Computed values

| Crystal | System | Method | Remark | C_Q(²H) [MHz] | EFG tensor asymmetry |
|---|---|---|---|---|---|
| amorphous InGaZnO4 (cooled at 3 K/ps) | H atom (neighbours In at 1.92 Å (which has 5 O), In at 1.99 Å (5 O); nearest O at 2.61 and 2.62 Å) at an O vacancy holding two H (charge +2; as one H on metal and a hydroxyl; the missing O was bonded to 3 In and 1 Zn; nearest metals In at 2.1 Å, In at 2.1 Å, In at 2.6 Å, Zn at 2.7 Å and Ga at 3.2 Å) | r2SCAN | such values missed their lab check, which had only other elements; a learned potential made the glass | 0.056 | 0.11 |